GGA-PBEsol run on tetragonal Ca-Mg-Cu compound CaMg₂Cu₄(100) slab (I4/mcm, #140), 7.7 Å film finished: work function = 3.9 eV
HSE run on tetragonal Mn₂FeB₂ (manganese iron boride) (P4/mbm, #127), (101) surface, 5.1 Å film (remark: doubtful) finished: work function = 4.1 eV
HSE run on Hf2TiS2Se4, Bi substituting for S in a sheet, 1 in 6 (remark: doubtful) finished: work function = 5.4 eV
AM05 run on Mg6AuGa (I4/mmm), (100) surface, 9.8 Å film finished: work function = 3.4 eV
r²SCAN run on trigonal Sr-Rh-Ag compound Sr₆Rh₂Ag(112̄0) slab (P3̄1m, #162), 11.0 Å film finished: work function = 2.4 eV
AM05 run on tetragonal Y-Sc compound Y₂Sc₃(110) slab (I4/mmm, #139), 4.8 Å film finished: work function = 2.1 eV
r2SCAN+D3(BJ)-ATM run on monoclinic Ti-Ta-Nb compound Ti₃TaNb(110) slab (C2/m, #12), 12.8 Å film finished: work function = 3.6 eV
HSE12s run on tetragonal V-Mn-Ru compound V₅MnRu₄(110) slab (P4/mmm, #123), 8.3 Å film finished: work function = 4.8 eV
r²SCAN run on tetragonal Fe-Co-Ni compound Fe₃Co₂Ni(110) slab (P4mm, #99), 5.2 Å film finished: work function = 4.6 eV
r2SCAN+SOC run on monoclinic Zr-Pt-Ga compound Zr₂Pt₂Ga(100) slab (C2/c, #15), 8.8 Å film finished: work function = 3.9 eV
SCAN+rVV10 run on orthorhombic Zr-Ir-Al compound ZrIr₆Al₅(010) slab (Cmmm, #65), 6.3 Å film finished: work function = 5.2 eV
TM run on tetragonal HfRuNiSi₂ (hafnium ruthenium nickel silicide) (I4̄m2, #119), (100) surface, 5.7 Å film finished: work function = 4.6 eV
GGA-PBEsol run on Y-Ni-Zn compound YNi₂Zn₄, thin film exposing the (100) face, about 10 Å thick (on the ordered crystal's own axes), with Ag for the outermost Zn finished: work function = 4.2 eV
r²SCAN run on Ti-Au-Zn compound TiAuZn₂, thin film exposing the (110) face, about 9 Å thick, with Cd for the outermost Zn finished: work function = 4.5 eV
HSE run on PtPd3Ag2, (001) film, about 8 Å thick (on the ordered crystal's own axes), with Cu for the outermost Ag finished: work function = 5.0 eV
LDA run on cubic SrNiSi (strontium nickel silicide) (P2₁3, #198), (001) surface, 9.4 Å film finished: work function = 2.8 eV
r²SCAN run on Sc3ZnAl2 (P4/mmm), (101) surface, 12.5 Å film finished: work function = 3.7 eV
r2SCAN+SOC run on rhombohedral Ba-Ca-Au compound Ba₂CaAu(112̄0) slab (R3m, #160), 8.9 Å film finished: work function = 2.3 eV
r²SCAN run on Ti-Nb-Pt compound Ti₄Nb₃Pt₂, thin film exposing the (101̄0) face, about 8 Å thick (on the ordered crystal's own axes), with Pd for the outermost Pt finished: work function = 3.8 eV
AM05 run on monoclinic Sr-Ag-Ga compound Sr₂Ag₂Ga(100) slab (C2/c, #15), 20.0 Å film finished: work function = 1.4 eV
HSE run on monoclinic W-Ag compound W₆Ag(001) slab (C2/m, #12), 10.5 Å film finished: work function = 4.1 eV
LDA run on orthorhombic ZrMoGe (zirconium molybdenum germanide) (Pnma, #62), (100) surface, 3.5 Å film finished: work function = 3.7 eV
GGA-PBEsol run on tetragonal W-Co compound WCo₈(001) slab (I4/mmm, #139), 7.0 Å film finished: work function = 4.8 eV
GGA-PBEsol run on rhombohedral Ir-Ni compound IrNi(101̄0) slab (R3̄m, #166), 3.8 Å film finished: work function = 5.2 eV